amorphous Si2N2O with 1.7 NH2, 3.4 OH and 3.4 NH per nm², C atom (in C2H4O; bonded to H, O and C, and to N of the surface) of reacted MeCHO (turned into C2H6NO (with NH2 from the slab, on Si)), surface coverage 0.85 nm⁻² | HSE06 ΔSCF on r2SCAN+rVV10 geometries (remark: not checked against measurements; one small patch, and a learned potential made the glass; the surface is metastable, as it has a lower form; other products may be lower) | core-level C 1s binding-energy shift (relative to C bonded to H, O and C in gaseous MeCHO): -1.55 eV
(101) surface of α-cristobalite SiO2 with a single-silanol density of 4.9 nm⁻², C atom (in a molecule with no bond to the surface; bonded to O and 2 C) of intact adsorbed acetone, surface coverage 0.61 nm⁻² | PBEsol ΔSCF on r2SCAN+rVV10 geometries (remark: not checked against measurements; less sure, as electrons probably drifted into a level that the hole pulls down) | core-level C 1s binding-energy shift (relative to C bonded to O and 2 C in gaseous acetone): 0.33 eV
clean α-Al2O3(0001), C atom (bonded to 3 H and N; one of 8 alike) of intact adsorbed Zr(NMe2)4, surface coverage 0.73 nm⁻² | r2SCAN ΔSCF on r2SCAN+rVV10 geometries (remark: not checked against measurements) | C 1s BE shift vs. C bonded to 3 H and N in TDMAZ vapor: -0.18 eV | initial-state component of the C 1s chemical shift with respect to carbon bonded to 3 H and one N in gaseous tetrakis(dimethylamino)zirconium: 0.73 eV | final-state (screening) part of the C 1s shift (relative to C bonded to 3 H and N in gaseous Zr(NMe2)4): -0.91 eV
clean (0001) surface of ruthenium, C atom (in C12H13Ru; bonded to H, 2 C and Ru; C-C 1.42 to 1.46 Å, C-Ru 2.39 Å; one of 6 alike) of reacted (benzene)(1,3-cyclohexadiene)ruthenium (split into C12H13Ru (on Ru) and H (on Ru)), surface coverage 0.99 nm⁻² | r2SCAN ΔSCF on r2SCAN+rVV10 geometries (remark: not checked against measurements; other products may be lower) | core-level C 1s binding-energy shift (relative to C bonded to H, 2 C and Ru in gaseous Ru(C6H6)(chd), 1.41, 1.42 and 2.24 Å from its heavy neighbours, after adding the adsorbate-free surface's work function): -1.05 eV | initial-state part of the C 1s shift (relative to C bonded to H, 2 C and Ru in gaseous Ru(C6H6)(chd), 1.41, 1.42 and 2.24 Å from its heavy neighbours, after adding the adsorbate-free surface's work function): 1.45 eV | final-state (screening) part of the C 1s shift (relative to C bonded to H, 2 C and Ru in gaseous Ru(C6H6)(chd), 1.41, 1.42 and 2.24 Å from its heavy neighbours, after adding the adsorbate-free surface's work function): -2.50 eV